DFT results

At the r²SCAN+rVV10 level, orthorhombic Sr3GeS4 (Pmm2, No. 25) shows a volume of 25.9 Å³ per atom.

According to r²SCAN+rVV10, monoclinic Cs2ZrBr4Cl2 (C2/m, No. 12) has a mean electron mass of 2.80 electron masses.

At the r²SCAN level, orthorhombic SrMgGa2 (Pnma, No. 62) shows an electrons per atom (filled shells, Ga 4s) of 1.3, a band centre from the Fermi level (filled shells, Ga 4s) of -6.19 eV, an electrons per atom (filled shells, Ga 4p) of 2.9 and a band centre from the Fermi level (filled shells, Ga 4p) of -1.97 eV.

According to r²SCAN, La3CuSn2 (Pnma) has a states at the Fermi level of 0.43 per eV per atom.